Simulation summary

Crystal & Symmetry & Case & Theory & Remark & Result \\
\hline
Ba3Zr2TaO9 & P-3m1 & F substituting for O (next to 2 Zr), 1 in 18 & v2-sregTM & - & density of states within about 0.4 eV of the Fermi level 0.224 states/eV per atom \\
FeGaGe (iron gallium germanide) & Fddd, No. 70 & - & HSE12s & - & computed band gap 0.0 eV \\
SnMoSe$_3$Te & P3m1, No. 156 & - & BEEF-vdW & - & density of states within about 0.4 eV of the Fermi level 0.237 states/eV per atom \\
Cs3RbCd2Pb2 & Pm & - & EV93 & - & mean electron mass 0.34 electron masses \\
Hf$_2$SnS$_6$ (hafnium tin sulfide) & P$\bar{3}$1m, No. 162 & - & GLLB-SC & - & mean electron mass 0.56 electron masses \\
Hf$_2$ZrC$_2$ (hafnium zirconium carbide) & R$\bar{3}$m, No. 166 & Sc$_{Zr}$ center, 1 of 7 replaced & PBEsol & - & substitution energy 0.8 eV \\
HfNbO4 & P-421m & neutral missing Hf atom, pure-element reservoirs, 24-atom supercell & r2SCAN+D3(BJ) & doubtful: it includes the strain energy of another functional's geometry & defect formation energy 3.4 eV \\
PtS & P42/m & B substituting for Pt (site 1 of 3), 1 in 16 & PBEsol+SOC & doubtful: the moment doesn't fit the electron count, so bands are partly filled on this k-mesh & net spin moment of the cell 0.861 μB; largest spin moment on one atom 0.231 μB; largest orbital moment on one atom, in size 0.010 μB \\
YGeBi & Cmcm, No. 63 & Y$_{Bi}$[0] center, periodic cell with 30 atoms & HSE06 & - & density of states within about 0.4 eV of the Fermi level 0.342 states/eV per atom \\
GeSi$_{11}$ & P31m, No. 157 & - & LDA & - & computed widest gap near the Fermi level 0.315 eV; computed gap between filled and empty levels 0.315 eV \\
KScSeTe & R3m, No. 160 & (11$\bar{2}$0) surface plane, 8.2 Å slab & HSE06 & - & mean distance to the nearest neighbour 2.821 Å; distance between the film's outermost nuclei 6.941 Å; shortest distance between two atoms 2.570 Å \\
ZrTiB (zirconium titanium boride) & Cm, No. 8 & - & PBEsol & - & energy of formation -0.5 eV per atom \\
LiSrCuF$_6$ (lithium strontium copper fluoride) & P312, No. 149 & Vac$_{F}$[0] center, 27 atoms per supercell, pure elements as reference & HSE06 & - & defect formation energy 1.6 eV \\
Fe2Co5Pd5 & C2/m & - & r²SCAN & - & density of states within about 0.4 eV of the Fermi level 0.693 states/eV per atom; spin polarisation near the Fermi level -65.98 %; largest spin moment on one atom 3.254 μB \\
RaCa2As2 & P-3m1 & (11-20) surface, 7.3 Å film & HSE06 & - & surface energy 0.7 J/m² \\
Ga2S3 & - & sheet & r²SCAN & - & ionization potential 6.9 eV \\
SrWO$_4$ (strontium tungsten oxide) & Cmc2$_1$, No. 36 & (110) surface plane, 3.7 Å slab & BEEF-vdW & doubtful: it includes the strain energy of another functional's geometry & surface energy 0.3 J/m² \\
TlGaO$_2$ (thallium gallium oxide) & Ima2, No. 46 & - & HSE03 & - & computed widest gap near the Fermi level 3.156 eV; computed gap between filled and empty levels 3.156 eV \\
CsTl2NbTe4 & I-42m & (100) surface, 20.5 Å film & r²SCAN & - & ionization potential 5.3 eV \\
intermetallic MoPt$_3$Pd$_3$ & P6$_3$/m, No. 176 & - & optB88-vdW & doubtful: it includes the strain energy of another functional's geometry & energy of formation -0.2 eV per atom \\
Ca$_2$IrGaO$_6$ (calcium iridium gallium oxide) & C2/m, No. 12 & Al$_{Ga}$ center, 1 of 4 replaced & r²SCAN & - & lattice constant a 9.335 Å; lattice constant b 5.383 Å; lattice constant c 5.446 Å; mean distance from the doped site to its 6 nearest neighbours 1.911 Å; change in volume per atom -1.038 % \\
Sr$_3$SiCl$_2$ & Immm, No. 71 & (010) surface plane, 13.2 Å slab & r2SCAN+D3(BJ) & - & ionization potential 1.7 eV \\
Fe$_5$B$_2$Si & I4/mcm, No. 140 & Al$_{B}$ center, 1 of 8 replaced & r2SCAN+rVV10 & doubtful & net spin moment of the cell 44.95 μB \\
IrPTe & Pca2$_1$, No. 29 & S$_{P}$ center, 1 of 8 replaced & r2SCAN+D3(BJ) & - & substitution energy 1.0 eV \\